crystal  symmetry  method  remark  result
Cl6NaTl2Y  R-3  G0W0 with spin-orbit coupling  -  calculated electronic band gap 6.43 eV
N2RuW  R3m  rev-vdW-DF2  -  density 12.78 g cm⁻³; ΔE vs. competing phases 435 meV atom⁻¹; density of states at the Fermi level 0.77 per eV per atom
MnNa2S4Tl3  P1  DFT-r2SCAN  -  E_form -0.75 eV/atom
B2Ir2La  I4/mmm  DFT-r2SCAN  -  density 11.58 g cm⁻³; ΔE vs. competing phases 85 meV atom⁻¹; cohesion energy 6.88 eV/atom; density of states at the Fermi level 0.29 per eV per atom
Ir7Sn6  P-62m  DFT-PBE  -  E_form -0.12 eV/atom
Ni11Ga9  P4/m  DFT-r2SCAN  -  K0 175 GPa
MnMo2O7  R-3m  r2SCAN+U  the magnetic order is undecided  maximum local magnetic moment 4.21 μB; saturation magnetic polarisation Js 0.27 T; magnetic energy difference ΔE = E_other − EFM (lowest-energy other order) 0.0 meV per magnetic atom
ErIr4ScSi4  P4mm  DFT-PBE  -  K0 186 GPa
Co2La2P4Pd  P-4m2  DFT-r2SCAN  -  cell volume per atom 17.4 A^3/atom
BeGa2SiP4  I-42m  r2SCAN+rVV10  -  calculated electronic band gap 1.55 eV
BrI3Zr2  P21/m  r2SCAN+rVV10  -  cell volume per atom 30.6 A^3/atom
Cs2Li2(O2)(OH)2  Immm  DFT-HSE06  -  calculated electronic band gap 3.96 eV
Ag2Cs4Te3  I-4  DFT-HSE06  -  calculated electronic band gap 2.14 eV
B2 NbRu  Pm-3m  DFT-r2SCAN  -  density 10.17 g cm⁻³; cohesion energy 6.58 eV/atom; density of states at the Fermi level 1.26 per eV per atom
BaCuInS2Se  Cmcm  r2SCAN+rVV10  -  density 5.52 g cm⁻³; ΔE vs. competing phases 64 meV atom⁻¹; cohesion energy 4.15 eV/atom
CuFeK2MnS4  P4222  DFT-r2SCAN  -  density 3.25 g cm⁻³; ΔE vs. competing phases 3 meV atom⁻¹; cohesion energy 3.85 eV/atom